Simulation summary

DFT (r2SCAN) gives Al3 Pt4 Ti1 Y2 (P-4m2) a plasma frequency of 2.77 eV, a rms Fermi velocity of 3.03 ×10⁵ m/s, a resistivity times mean free path of 21.3 ×10⁻¹⁶ Ω m², a lowest plasma frequency of 0.64 eV, a highest plasma frequency of 3.36 eV and a resistivity times mean free path along best axis of 14.5 ×10⁻¹⁶ Ω m². r2SCAN+U predicts that Fe1 Li3 Ni4 O8 (P-1) has an electron density of states mass of 2.2 m_e, an effective density of conduction states at 300 K of 7.9e+19 per cm³, a distance to the next conduction band of its spin of 1.59 eV, a distance to the conduction bottom of the other spin of 0.20 eV, a hole mass of 1.7 m_e and a hole density of states mass of 1.1 m_e. hybrid DFT (HSE06) predicts that Cd2 Mg1 O6 W1 (P21/c) has a calculated band gap of 4.0 eV. DFT (r2SCAN) gives Cu1 P1 Pt1 S2 (Cmc21) a shear modulus of 56.2 GPa, a Young's modulus of 147 GPa, a Poisson ratio of 0.31, a density of 7.08 g/cm³, a hydrostatic bulk modulus of 129 GPa and a universal anisotropy index of 0.59. r2SCAN+rVV10 gives TlSe-type InGaTe2 (I4/mcm) a resistivity times mean free path along worst axis of 972 ×10⁻¹⁶ Ω m². DFT (r2SCAN) predicts that Cr9 Mn3 S16 (R3m) has a density of 3.69 g/cm³. DFT (r2SCAN) predicts that ordered Zr1.5Ti0.5Pd (P4mm) has an elastic constant (C11) of 209 GPa, an elastic constant (C12) of 84.8 GPa, an elastic constant (C13) of 116 GPa, an elastic constant (C33) of 155 GPa, an elastic constant (C44) of 65.4 GPa and an elastic constant (C66) of 46.1 GPa. r2SCAN+U predicts that Fe1 Ni1 O6 Y2 (P21/c) has a nearest neighbours (Fe–O) of 1.95 Å, a nearest neighbours (Ni–O) of 1.98 Å and a nearest neighbours (Y–O) of 2.24 Å. r2SCAN+U shifted to the HSE06 gap predicts that Cr1 Mg2 O6 Sb1 (P21/m) has a refractive index at 589 nm (at 37° from a) of 1.96, a refractive index at 589 nm (at 37° from c) of 1.97 and a refractive index at 589 nm (along b) of 2.01. DFT (r2SCAN) gives Pd4 Si3 Y2 Zn1 (P-4m2) a permittivity at 633 nm (ε1) of -5.1 and a permittivity at 633 nm (ε2) of 9.6. r2SCAN shifted to the HSE06 gap gives F4 Mo1 O2 Rb2 (Ama2) a refractive index at 589 nm (along a) of 1.79, a refractive index at 589 nm (along b) of 1.59 and a refractive index at 589 nm (along c) of 1.70. r2SCAN+rVV10 shifted to the HSE06 gap predicts that KTlHgSe2 (Pccm) has a refractive index at 589 nm (along a) of 2.32, a refractive index at 589 nm (along b) of 2.32 and a refractive index at 589 nm (along c) of 2.21.